{"compound": "D022 NbPd3", "space_group": "I4/mmm", "system": "rhenium atom occupying a palladium lattice site (site 1 of 2), 1 in 27", "method": "r2SCAN meta-GGA", "density of states within about 0.4 eV of the Fermi energy [states/eV per atom]": 0.525}
{"compound": "Cr1 La3 O1", "space_group": "Pm-3m", "method": "WC", "density of states within about 0.4 eV of the Fermi energy [states/eV per atom]": 1.026, "spin polarization near E_F [%]": 7.34, "max. atomic spin moment m_s [μ_B]": 4.329}
{"compound": "TiVW4N6", "space_group": "Pm", "system": "neutral N vacancy (site 1 of 6), 24-atom cell", "method": "HSE06 hybrid DFT", "density of states within about 0.4 eV of the Fermi energy [states/eV per atom]": 0.204}
{"compound": "Al1 Bi2 Hf3 Zr3", "space_group": "P-62m", "system": "neutral zirconium-on-bismuth antisite, 27-atom cell", "method": "HSE12s", "density of states within about 0.4 eV of the Fermi energy [states/eV per atom]": 0.482}
{"compound": "CuO", "space_group": "P42/mmc", "method": "HSE06 hybrid DFT", "density of states within about 0.4 eV of the Fermi energy [states/eV per atom]": 0.382}
{"compound": "C1 Hf3 N6 Ti4", "space_group": "R3m", "method": "DFT (PBEsol)", "density of states within about 0.4 eV of the Fermi energy [states/eV per atom]": 0.347}
{"compound": "Ba2 Ge3 Pd1 Zn4", "space_group": "C222", "system": "gallium atom occupying a zinc lattice site (site 3 of 3), 1 in 12", "method": "HSE06 hybrid DFT", "density of states within about 0.4 eV of the Fermi energy [states/eV per atom]": 0.228}
{"compound": "HfZrCN", "space_group": "P4mm", "method": "MS-B86bl", "density of states within about 0.4 eV of the Fermi energy [states/eV per atom]": 0.231}
{"compound": "Ag4 S2 Se1 Te3", "space_group": "Cm", "method": "r2SCAN meta-GGA", "density of states within about 0.4 eV of the Fermi energy [states/eV per atom]": 0.382, "mixing energy relative to Ag2Te2S and Ag2Se2S in the C2/m structure [meV per atom]": -1.159}
{"compound": "Ca5 S8 Y3", "space_group": "R-3m", "system": "neutral calcium monovacancy (site 2 of 3), 32-atom cell", "method": "r2SCAN meta-GGA", "density of states within about 0.4 eV of the Fermi energy [states/eV per atom]": 0.235}
{"compound": "Mg12 Sc1", "space_group": "I4/mmm", "system": "zinc atom occupying a magnesium lattice site (10-fold site), 2.08% Zn", "method": "HSEsol", "density of states within about 0.4 eV of the Fermi energy [states/eV per atom]": 0.391}
{"compound": "Hf1 N4 Ti1 Zr2", "space_group": "P3m1", "method": "r2SCAN meta-GGA", "density of states within about 0.4 eV of the Fermi energy [states/eV per atom]": 0.281}
{"compound": "Fe4Co2SnSi", "space_group": "P-4m2", "system": "Mn substituting for Fe (13-fold site), 1 in 16", "method": "r2SCAN meta-GGA", "density of states within about 0.4 eV of the Fermi energy [states/eV per atom]": 0.579, "spin polarization near E_F [%]": -33.65, "net spin magnetisation per cell [μ_B]": 49.21, "max. atomic spin moment m_s [μ_B]": 3.310}
{"compound": "Al8 C3 N4", "space_group": "R-3m", "method": "r2SCAN+D4", "density of states within about 0.4 eV of the Fermi energy [states/eV per atom]": 0.084}
{"compound": "Ge2 Ni1 Sr1", "space_group": "R-3m", "system": "neutral germanium monovacancy, 32-atom cell", "method": "r2SCAN+rVV10", "density of states within about 0.4 eV of the Fermi energy [states/eV per atom]": 0.361}
{"compound": "Ir1 Mo1 V2", "space_group": "Fm-3m", "system": "tin atom occupying a vanadium lattice site, 1 in 16", "method": "HSE06 hybrid DFT", "density of states within about 0.4 eV of the Fermi energy [states/eV per atom]": 0.672}
{"compound": "Hf", "space_group": "Im-3m", "method": "DFT-LDA", "density of states within about 0.4 eV of the Fermi energy [states/eV per atom]": 1.904}
{"compound": "WMo3Cu2Al10", "space_group": "Cmmm", "method": "DFT (PBEsol)", "density of states within about 0.4 eV of the Fermi energy [states/eV per atom]": 0.192}
{"compound": "S2 Se2 Sn1 Ti1", "space_group": "P-1", "method": "OFR2", "density of states within about 0.4 eV of the Fermi energy [states/eV per atom]": 0.233}
{"compound": "Ag5 Al4 Ni3 Ti4", "space_group": "P-43m", "method": "DFT (PBEsol)", "density of states within about 0.4 eV of the Fermi energy [states/eV per atom]": 0.523, "largest normal-mode wavenumber at the simulation cell's Brillouin-zone center [cm^-1]": 317.5, "mixing energy relative to TiAg2Al and TiNi2Al in the Fm-3m structure [meV per atom]": 51.79}
{"compound": "Ca6MgGa", "space_group": "C2/m", "system": "Zn substituting for Ga, 1 in 4", "method": "mBEEF", "density of states within about 0.4 eV of the Fermi energy [states/eV per atom]": 0.764}
{"compound": "In3Au3PdSn2", "space_group": "P3m1", "system": "Sb substituting for Sn (10-fold site), 1 in 8", "method": "DFT (PBEsol)", "density of states within about 0.4 eV of the Fermi energy [states/eV per atom]": 0.364}
{"compound": "Yb5Cu2Cd", "space_group": "Fmmm", "method": "AM05", "density of states within about 0.4 eV of the Fermi energy [states/eV per atom]": 0.567}
{"compound": "Al1 Ca1 Pt2 Sc1", "space_group": "I-4m2", "system": "neutral hydrogen interstitial, 25-atom cell", "method": "HSE06 hybrid DFT", "density of states within about 0.4 eV of the Fermi energy [states/eV per atom]": 0.405}
{"compound": "Cu1 In1 Se8 Ti4", "space_group": "I-4m2", "system": "neutral copper-on-selenium antisite (next to 1 Cu and 3 Ti), 28-atom cell", "method": "DFT (PBEsol)", "density of states within about 0.4 eV of the Fermi energy [states/eV per atom]": 0.634, "spin polarization near E_F [%]": 25.11, "net spin magnetisation per cell [μ_B]": 4.769, "max. atomic spin moment m_s [μ_B]": 0.534}
{"compound": "B2 NiMn", "method": "r2SCAN meta-GGA", "density of states within about 0.4 eV of the Fermi energy [states/eV per atom]": 0.492, "spin polarization near E_F [%]": -37.12, "max. atomic spin moment m_s [μ_B]": 3.855}
{"compound": "Al9 Ni1 Pt5", "space_group": "P3m1", "method": "vdW-DF3-opt2", "density of states within about 0.4 eV of the Fermi energy [states/eV per atom]": 0.207}
{"compound": "Ba4 O6 Rh1", "space_group": "I4/mmm", "system": "neutral oxygen monovacancy (next to 2 Rh), 33-atom cell", "method": "r2SCAN meta-GGA", "density of states within about 0.4 eV of the Fermi energy [states/eV per atom]": 0.376}
{"compound": "Ga1 Pt1 Sr1", "space_group": "P63/mmc", "method": "DFT (PBEsol)", "density of states within about 0.4 eV of the Fermi energy [states/eV per atom]": 0.562}
{"compound": "φ-AgIn2", "space_group": "I4/mcm", "system": "aluminum atom occupying an indium lattice site, 1 in 16", "method": "EV93", "remark": "doubtful", "density of states within about 0.4 eV of the Fermi energy [states/eV per atom]": 0.360}
{"compound": "Nb5 S2", "space_group": "P-1", "system": "neutral carbon interstitial, 28-atom cell", "method": "r2SCAN meta-GGA", "density of states within about 0.4 eV of the Fermi energy [states/eV per atom]": 0.656}
{"compound": "Al1 Mo2 Ti1", "space_group": "F-43m", "system": "nickel atom occupying an aluminum lattice site, 1 in 16", "method": "DFT (PBEsol)", "density of states within about 0.4 eV of the Fermi energy [states/eV per atom]": 0.825}